Computed values

Q: What does PBE0-D3(BJ)//ωB97X-D3(BJ) give for the formation of the CO⁺/Ru(CO)3(N2)⁻ ion pair in electron collisions with free Ru(CO)4(N2) molecules (remark: not checked against measurements)?
A: The thermochemical reaction threshold ΔE(0 K) is 13.60 eV.

Q: What does ωB97M-V//ωB97X-D3(BJ) give for dissociative ionization of gaseous PH2(NCO) to PH2⁺ + NCO + 2e⁻ by electron impact (remark: not checked against measurements)?
A: The thermochemical reaction threshold ΔE(0 K) is 13.28 eV.

Q: What does CCSD(T)//ωB97X-D3(BJ) give for the MoCl4⁻ + H dissociation channel of electron attachment to an isolated MoHCl4 molecule (remark: not checked against measurements)?
A: The thermochemical reaction threshold ΔE(0 K) is -1.49 eV.

Q: What does ωB97M-V//ωB97X-D3(BJ) give for the gas-phase dissociative ionization e⁻ + GeMe3Br → GeMe2Br⁺ + CH3 + 2 e⁻ (remark: not checked against measurements)?
A: The thermochemical reaction threshold ΔE(0 K) is 10.22 eV.

Task: estimate the B2GP-PLYP-D3(BJ)//ωB97X-D3(BJ) result for the gas-phase electron-impact dissociative ionization e + Ti(O)H → TiO⁺ + H + 2e (remark: not checked against measurements).
Answer: thermochemical reaction threshold ΔE(0 K) 9.23 eV

Task: estimate the B2GP-PLYP-D3(BJ)//ωB97X-D3(BJ) result for the gas-phase dissociative electron attachment e⁻ + AlMeBr2 → AlBr2⁻ + CH3 (remark: not checked against measurements).
Answer: thermochemical reaction threshold ΔE(0 K) 1.01 eV

Task: estimate the r2SCAN-D4//ωB97X-D3(BJ) result for dissociative ionization of gaseous TaCl4(NSi2H6) to TaCl4⁺ + NSi2H6 + 2e⁻ by electron impact (remark: not checked against measurements).
Answer: thermochemical reaction threshold ΔE(0 K) 10.79 eV

Task: estimate the r2SCAN-D4//ωB97X-D3(BJ) result for the gas-phase dissociative electron attachment e⁻ + RuH2(PF3)2 → RuH2(PF3) + PF3⁻ (remark: not checked against measurements).
Answer: thermochemical reaction threshold ΔE(0 K) 1.93 eV

Q: What does r2SCAN-D4//ωB97X-D3(BJ) give for the ionizing electron–HfCl2(OH)2 collision producing HfCl2(OH) + OH⁺ + 2e in the gas phase (remark: not checked against measurements)?
A: The thermochemical reaction threshold ΔE(0 K) is 18.61 eV.

Q: What does B2GP-PLYP-D3(BJ)//ωB97X-D3(BJ) give for the gas-phase dissociative electron attachment e⁻ + GaMe2(O2CH) → GaMe(O2CH)⁻ + CH3 (remark: not checked against measurements)?
A: The thermochemical reaction threshold ΔE(0 K) is 1.70 eV.

Task: estimate the CCSD(T)//ωB97X-D3(BJ) result for the process e⁻ + CH2CHO → HCO⁻ + CH2 (DEA, gas phase) (parent molecule: vinoxy radical) (remark: not checked against measurements).
Answer: thermochemical reaction threshold ΔE(0 K) 3.88 eV

Task: estimate the PBE0-D3(BJ)//ωB97X-D3(BJ) result for the gas-phase dissociative electron attachment e⁻ + Al(tBu)Cl2 → AlCl2 + tBu⁻ (remark: not checked against measurements).
Answer: thermochemical reaction threshold ΔE(0 K) 3.05 eV

Task: estimate the r2SCAN-D4//ωB97X-D3(BJ) result for the gas-phase ion-pair formation e⁻ + TiCl4(NMe3) → TiCl3(NMe3)⁺ + Cl⁻ + e⁻ (remark: not checked against measurements).
Answer: thermochemical reaction threshold ΔE(0 K) 6.45 eV

Task: estimate the PBE0-D3(BJ)//ωB97X-D3(BJ) result for the gas-phase dissociative electron attachment e⁻ + InMe2(NH2) → InMe(NH2) + CH3⁻ (remark: not checked against measurements).
Answer: thermochemical reaction threshold ΔE(0 K) 2.71 eV

Q: What does PBE0-D3(BJ)//ωB97X-D3(BJ) give for the gas-phase electron-impact dissociative ionization e + Si(CF3)F2 → Si(CF3)F⁺ + F + 2e (remark: not checked against measurements)?
A: The thermochemical reaction threshold ΔE(0 K) is 14.57 eV.

Q: What does r2SCAN-D4//ωB97X-D3(BJ) give for the gas-phase ion-pair formation e⁻ + IrMeF → IrMe⁺ + F⁻ + e⁻ (remark: not checked against measurements; a ground state's spin is unsure)?
A: The thermochemical reaction threshold ΔE(0 K) is 9.23 eV.

Q: What does PBE0-D3(BJ)//ωB97X-D3(BJ) give for the gas-phase dissociative ionization e⁻ + GaCpMe2 → GaCpMe + CH3⁺ + 2 e⁻ (remark: not checked against measurements)?
A: The thermochemical reaction threshold ΔE(0 K) is 13.03 eV.

Q: What does ωB97M-V//ωB97X-D3(BJ) give for the gas-phase dissociative ionization e⁻ + Ta(NtBu)F3 → Ta(NtBu)F2⁺ + F + 2 e⁻ (remark: not checked against measurements)?
A: The thermochemical reaction threshold ΔE(0 K) is 14.36 eV.

Task: estimate the CCSD(T)//ωB97X-D3(BJ) result for the electron-impact fragmentation of Ta(NH2)2 gas into the positive ion Ta(NH2)⁺ and the negative ion NH2⁻ (remark: not checked against measurements; a ground state's spin is unsure).
Answer: thermochemical reaction threshold ΔE(0 K) 10.65 eV

Task: estimate the ωB97M-V//ωB97X-D3(BJ) result for the gas-phase ion-pair formation e⁻ + TeH(OMe) → Te(OMe)⁺ + H⁻ + e⁻ (remark: not checked against measurements).
Answer: thermochemical reaction threshold ΔE(0 K) 10.18 eV

Q: What does CCSD(T)//ωB97X-D3(BJ) give for the electron-impact fragmentation of Ge(NH2)2 gas into the positive ion Ge(NH2)⁺ and the negative ion NH2⁻ (remark: not checked against measurements)?
A: The thermochemical reaction threshold ΔE(0 K) is 9.73 eV.

Q: What does r2SCAN-D4//ωB97X-D3(BJ) give for the gas-phase electron-impact dissociative ionization e + GeF4(PH3) → GeF3(PH3)⁺ + F + 2e (remark: not checked against measurements)?
A: The thermochemical reaction threshold ΔE(0 K) is 12.21 eV.

Q: What does PBE0-D3(BJ)//ωB97X-D3(BJ) give for the gas-phase dissociative electron attachment e⁻ + Mo(EtCp)(CO) → Mo(CO) + EtCp⁻ (remark: not checked against measurements)?
A: The thermochemical reaction threshold ΔE(0 K) is 2.37 eV.

Q: What does CCSD(T)//ωB97X-D3(BJ) give for the gas-phase ion-pair formation e⁻ + AlMe(tBu) → Al(tBu)⁺ + CH3⁻ + e⁻ (remark: not checked against measurements)?
A: The thermochemical reaction threshold ΔE(0 K) is 8.92 eV.

Q: What does ωB97M-V//ωB97X-D3(BJ) give for the gas-phase EI fragmentation pathway AsOBr3 + e⁻ → AsBr3 + O⁺ + 2e⁻ (remark: not checked against measurements)?
A: The thermochemical reaction threshold ΔE(0 K) is 16.70 eV.

Q: What does PBE0-D3(BJ)//ωB97X-D3(BJ) give for the gas-phase EI fragmentation pathway TaHF2 + e⁻ → TaF2 + H⁺ + 2e⁻ (remark: not checked against measurements; a ground state's spin is unsure)?
A: The thermochemical reaction threshold ΔE(0 K) is 16.70 eV.

Task: estimate the PBE0-D3(BJ)//ωB97X-D3(BJ) result for the BCl2⁻ + F dissociation channel of electron attachment to an isolated BFCl2 molecule (remark: not checked against measurements).
Answer: thermochemical reaction threshold ΔE(0 K) 5.74 eV

Q: What does PBE0-D3(BJ)//ωB97X-D3(BJ) give for the gas-phase dissociative ionization e⁻ + ZrCl4(PH3) → ZrCl3(PH3) + Cl⁺ + 2 e⁻ (remark: not checked against measurements)?
A: The thermochemical reaction threshold ΔE(0 K) is 17.61 eV.

Q: What does B2GP-PLYP-D3(BJ)//ωB97X-D3(BJ) give for the gas-phase EI fragmentation pathway CF2BrCF2Br + e⁻ → CF2BrCF2 + Br⁺ + 2e⁻ (parent molecule: 1,2-dibromotetrafluoroethane) (remark: this method's mean absolute error is over its lab check's limit)?
A: The thermochemical reaction threshold ΔE(0 K) is 14.42 eV.

Task: estimate the CCSD(T)//ωB97X-D3(BJ) result for the gas-phase dissociative ionization e⁻ + α-terpinene → C10H15 (SMILES C[C](C)C1=CC=C(C)CC1) + H⁺ + 2 e⁻ (parent molecule: 1-isopropyl-4-methyl-1,3-cyclohexadiene).
Answer: thermochemical reaction threshold ΔE(0 K) 16.96 eV

Task: estimate the ωB97M-V//ωB97X-D3(BJ) result for the gas-phase dissociative ionization e⁻ + RhCp(N2) → Rh(N2)⁺ + Cp + 2 e⁻ (remark: not checked against measurements; far from the other functionals; a ground state's spin is unsure).
Answer: thermochemical reaction threshold ΔE(0 K) 10.17 eV

Task: estimate the ωB97M-V//ωB97X-D3(BJ) result for the gas-phase DEA channel SiF3(OAc) + e⁻ → SiF3 + OAc⁻ (remark: not checked against measurements).
Answer: thermochemical reaction threshold ΔE(0 K) 2.26 eV